Calculated properties

Within LDA, ordered BiSbSe$_{0.5}$Te$_{2.5}$ (#10) is found to have an alloy formation enthalpy from the P2/m parent compounds Sb$_{4}$SeTe$_{5}$ and Bi$_{4}$SeTe$_{5}$ of 3.721 meV per atom and a median photon energy of the optical transitions of 1.747 eV.